Computed values

formula  method  shortest interfacial Zr–Al bond, adsorbate Zr to surface Al [angstrom]  shortest zirconium-zirconium bond from adsorbate to surface [angstrom]  shortest interfacial C–Al bond, adsorbate C to surface Al [angstrom]  shortest interfacial Cl–Al bond, adsorbate Cl to surface Al [angstrom]  adsorbate Zr–C bond length [angstrom]  adsorbate Zr–H bond length [angstrom]
Zr(CH3C(CH2)CH3)Cl3 adsorbed on Al-terminated D023-ZrAl3(110)  rev-vdW-DF2  2.88  2.99  2.09  2.41  2.56  2.24